Compound & Case & Functional & Remark & Result \\
\hline
NbCl$_{5}$* dissociation into NbCl$_{4}$* and Cl* on Si-terminated NbSi$_{2}$(10$\bar{1}$2) with 9.8 preadsorbed H atoms per nm² & simulation cell of 1.53 nm² in the surface plane & harmonic transition-state theory on RPBE//rev-vdW-DF2 & the surface itself rearranges; the layer rearranges into a higher form than its reference, and a lower one may exist; may be too fast, as any rise to the separated fragments isn't counted; the reactant is unbound in this method, so this means little & log10 k$_{f}$(200 °C) in s⁻¹ 10.8; log10 k$_{f}$(300 °C) in s⁻¹ 11.2; log10 k$_{f}$(400 °C) in s⁻¹ 11.4 \\
the reaction Al(CH3)2Cl* → Al(CH3)2* + Cl* on Al-terminated γ-TiAl(110) precovered with 6.6 I per nm² & 1.37 nm² cell & harmonic transition-state theory on r2SCAN+rVV10//rev-vdW-DF2 & the same calculation in rev-vdW-DF2 missed its lab check on clean surfaces' barriers; the surface itself rearranges; the layer rearranges into a higher form than its reference, and a lower one may exist; an adsorbed state may be short-lived; may include a further rebuilding of the surface; the slab's lower magnetic state isn't used; may be too fast, as any rise to the separated fragments isn't counted & log10 k$_{f}$(200 °C) in s⁻¹ 3.9; log10 k$_{f}$(300 °C) in s⁻¹ 5.3; log10 k$_{f}$(400 °C) in s⁻¹ 6.3 \\
Co/Si-terminated CoSi$_{2}$(110): SiI$_{3}$OC(CH$_{3}$)(CHC(CH$_{3}$)(O))* -> acac* + SiI$_{3}$* & acac: acetylacetonate & harmonic transition-state theory on r2SCAN+rVV10//rev-vdW-DF2 & the same calculation in rev-vdW-DF2 missed its lab check on barriers; a lower, chelated state may have been missed; a lower path, on which other bonds change too, may exist & log10 k$_{f}$(200 °C) in s⁻¹ 4.6; log10 k$_{f}$(300 °C) in s⁻¹ 6.1; log10 k$_{f}$(400 °C) in s⁻¹ 7.2 \\
CC(O)CHC(C)O* → CCCHC(C)O* + O*, Al/Cu-terminated η2-CuAl(001), axes b < c < a & - & harmonic transition-state theory on rev-vdW-DF2 & this method missed its lab check on barriers; the surface itself rearranges & log10 k$_{f}$(200 °C) in s⁻¹ 3.5; log10 k$_{f}$(300 °C) in s⁻¹ 5.2; log10 k$_{f}$(400 °C) in s⁻¹ 6.5; log10 of the reverse rate coefficient in s⁻¹ per surface site at 300 °C, for unit coverages of the reacting species -3.5 \\
reaction ZrCpCl3* → Zr(cyclo[CCHCHCHCH])Cl3* + H* on Si-terminated ZrSi2(021) (axes c < a < b) & - & harmonic transition-state theory on rev-vdW-DF2 & this method missed its lab check on barriers; the barrier may be too low, as DFT didn't follow the whole path & log10 k$_{f}$(200 °C) in s⁻¹ 1.3; log10 k$_{f}$(300 °C) in s⁻¹ 3.3; log10 k$_{f}$(400 °C) in s⁻¹ 4.7; log10 of the reverse rate coefficient in s⁻¹ per surface site at 300 °C, for unit coverages of the reacting species 0.4; log10 of the reaction probability per gas-surface collision at 300 °C -2.0 \\
the reaction Rh(hfac)(CO)2* → Rh(CF3C(O)CC(CF3)O)(CO)2* + H* on Rh(111) precovered with 7.6 O per nm² & 1.57 nm² cell, hfac: hexafluoroacetylacetonate & harmonic transition-state theory on RPBE//rev-vdW-DF2 & the layer rearranges into a higher form than its reference, and a lower one may exist; the layer has a lower arrangement that the search missed; the barrier may be too high, as the path starts above the reactants' lowest state; the surface itself rearranges; the search may have missed a lower arrangement of the layer; may be too fast, as any rise to the separated fragments isn't counted; the reactant is unbound in this method, so this means little & log10 k$_{f}$(200 °C) in s⁻¹ -21.8; log10 k$_{f}$(300 °C) in s⁻¹ -15.8; log10 k$_{f}$(400 °C) in s⁻¹ -11.6 \\
elementary step CCHCHC* → 2CHC* on RuAl(110) (Al/Ru-terminated) & - & harmonic transition-state theory on r2SCAN+rVV10//rev-vdW-DF2 & the same calculation in rev-vdW-DF2 missed its lab check on barriers; the slab's lower magnetic state isn't used & log10 k$_{f}$(200 °C) in s⁻¹ 2.2; log10 k$_{f}$(300 °C) in s⁻¹ 4.2; log10 k$_{f}$(400 °C) in s⁻¹ 5.6; log10 of the reverse rate coefficient in s⁻¹ per surface site at 300 °C, for unit coverages of the reacting species 5.3 \\
reaction Al(C2H5)(Cp)* → Al(Cp)* + C2H5* on Al/Ir-terminated IrAl(110) & - & harmonic transition-state theory on r2SCAN+rVV10//rev-vdW-DF2 & the same calculation in rev-vdW-DF2 missed its lab check on barriers; an adsorbate's ring lies on the surface, and has nearly left its metal; the barrier may be far too high, as the top wasn't joined to the reactant; no saddle, as the path falls straight to the products & log10 k$_{f}$(200 °C) in s⁻¹ -2.4; log10 k$_{f}$(300 °C) in s⁻¹ 0.4; log10 k$_{f}$(400 °C) in s⁻¹ 2.5 \\
reaction HCOOH* → HCO* + OH* on Mo(110) precovered with 1.1 PhMe per nm² & simulation cell of 1.75 nm² in the surface plane & harmonic transition-state theory on optB88-vdW//rev-vdW-DF2 & the same calculation in rev-vdW-DF2 missed its lab check on clean surfaces' barriers & log10 k$_{f}$(200 °C) in s⁻¹ 10.5; log10 k$_{f}$(300 °C) in s⁻¹ 11.0; log10 k$_{f}$(400 °C) in s⁻¹ 11.4; log10 of the reverse rate coefficient in s⁻¹ per surface site at 300 °C, for unit coverages of the reacting species -2.5 \\
reaction Ir(CH2CHCHCH2)(Cp)* → Ir(Cp)* + CH2CHCHCH2* on Ir(111) precovered with 1.9 (Cp) per nm² & simulation cell of 1.61 nm² in the surface plane & harmonic transition-state theory on r2SCAN+rVV10//rev-vdW-DF2 & the same calculation in rev-vdW-DF2 missed its lab check on clean surfaces' barriers; the layer has a lower arrangement that the search missed; DFT didn't follow the whole path; may be too fast, as any rise to the separated fragments isn't counted & log10 k$_{f}$(200 °C) in s⁻¹ 0.1; log10 k$_{f}$(300 °C) in s⁻¹ 2.5; log10 k$_{f}$(400 °C) in s⁻¹ 4.2; decadic logarithm of the reactive sticking coefficient at 300 °C in the absence of blocking by the layer -5.8 \\
reaction MoH2Cp2* → MoHCp2* + H* on Si-terminated tetragonal MoSi2(112) precovered with 4.8 CH3 per nm² & simulation cell of 1.65 nm² in the surface plane & harmonic transition-state theory on RPBE//rev-vdW-DF2 & the surface itself rearranges; the layer rearranges into a higher form than its reference, and a lower one may exist; may be too fast, as any rise to the separated fragments isn't counted; the reactant is unbound in this method, so this means little & log10 k$_{f}$(200 °C) in s⁻¹ -14.9; log10 k$_{f}$(300 °C) in s⁻¹ -10.1; log10 k$_{f}$(400 °C) in s⁻¹ -6.8 \\
reaction Hf(MeCp)(CH3)* → Hf(MeCp)* + CH3* on Si-terminated HfSi(210) (axes b < c < a) & - & harmonic transition-state theory on RPBE//rev-vdW-DF2 & - & log10 k$_{f}$(200 °C) in s⁻¹ -1.4; log10 k$_{f}$(300 °C) in s⁻¹ 1.2; log10 k$_{f}$(400 °C) in s⁻¹ 3.0; log10 of the reverse rate coefficient in s⁻¹ per surface site at 300 °C, for unit coverages of the reacting species 10.3 \\
the reaction HfNBr3* → HfNBr2* + Br* on Hf/N-terminated HfN(100) & - & harmonic transition-state theory on RPBE//rev-vdW-DF2 & - & log10 k$_{f}$(200 °C) in s⁻¹ 8.3; log10 k$_{f}$(300 °C) in s⁻¹ 9.0; log10 k$_{f}$(400 °C) in s⁻¹ 9.6; log10 of the reverse rate coefficient in s⁻¹ per surface site at 300 °C, for unit coverages of the reacting species 9.0 \\
surface reaction Si$_{3}$H$_{8}$* + F* ⟶ SiH$_{3}$SiH$_{2}$SiH$_{2}$* + HF* over Si-terminated TaSi$_{2}$(10$\bar{1}$2) with 15.7 nm⁻² of preadsorbed F & simulation cell of 1.53 nm² in the surface plane & harmonic transition-state theory on r2SCAN+rVV10//rev-vdW-DF2 & the same calculation in rev-vdW-DF2 missed its lab check on clean surfaces' barriers; the surface itself rearranges; the layer rearranges into a lower form than its reference; an adsorbed state may be short-lived; it may split as it lands; the layer rearranges into a higher form than its reference, and a lower one may exist; the layer has a lower arrangement that the search missed; the barrier may be far too high, as the path may not begin at the reactant's lowest pose; the search may have missed a lower arrangement of the layer; may include a further rebuilding of the surface & lg(k$_{f}$/s⁻¹) at 200 °C, site-normalised, unit coverages -26.7; lg(k$_{f}$/s⁻¹) at 300 °C, site-normalised, unit coverages -19.8; lg(k$_{f}$/s⁻¹) at 400 °C, site-normalised, unit coverages -15.0 \\
reaction Al(CH3)* + H* → Al* + CH4* on Al/Cu-terminated θ-CuAl2(101) & - & harmonic transition-state theory on RPBE//rev-vdW-DF2 & - & lg(k$_{f}$/s⁻¹) at 200 °C, site-normalised, unit coverages -4.8; lg(k$_{f}$/s⁻¹) at 300 °C, site-normalised, unit coverages -1.7; lg(k$_{f}$/s⁻¹) at 400 °C, site-normalised, unit coverages 0.5; log10 of the reverse rate coefficient in s⁻¹ per surface site at 300 °C, for unit coverages of the reacting species -3.9 \\
reaction SiHCl3* → SiCl3* + H* on Si-terminated PtSi(011) (axes b < a < c) precovered with 3.8 CH3 per nm² & simulation cell of 1.58 nm² in the surface plane & harmonic transition-state theory on r2SCAN+rVV10//rev-vdW-DF2 & the same calculation in rev-vdW-DF2 missed its lab check on clean surfaces' barriers; may be too fast, as any rise to the separated fragments isn't counted & log10 k$_{f}$(200 °C) in s⁻¹ 10.2; log10 k$_{f}$(300 °C) in s⁻¹ 10.5; log10 k$_{f}$(400 °C) in s⁻¹ 10.7; decadic logarithm of the reactive sticking coefficient at 300 °C in the absence of blocking by the layer -1.3 \\